Crystal; Space group; Case; Method; Remark; Work function φ [eV]
PtTa2Se6; C2/m; 2D form, thickness of 2 layers; optB88-vdW; doubtful; 5.22